compound, system, theory, remark, result
α-cristobalite SiO2(101) with a single-silanol density of 4.9 nm⁻², "band of the O-H stretch of OH bonded to Hf and Zn (one mode per cell) at the reacting site after the step Hf-O-H* + ZnEt2 → Hf-O-ZnEt* + C2H6 (earlier: HfCl4 binds at O-H and loses Cl as HCl, then H2O replaces the grafted group's Cl with OH, releasing HCl (three times)), 1.6 nm² cell", r2SCAN+rVV10, the product may have lower forms, "d_avg of the bonds involved in the stretching mode 0.959 Å; interatomic force constant along the bond axis, from the Cartesian Hessian 51.1 eV/Å²"
β-Si3N4(0001) with 6.0 OH and 6.0 NH per nm², "band of the Si-O stretch of OH bonded to Si (the higher in wavenumber of 2 such; one mode per cell), 1.5 nm² cell", r2SCAN+rVV10, -, "d_avg of the bonds involved in the stretching mode 1.632 Å; interatomic force constant along the bond axis, from the Cartesian Hessian 26.0 eV/Å²; contribution of the assigned motion to the band 77 %"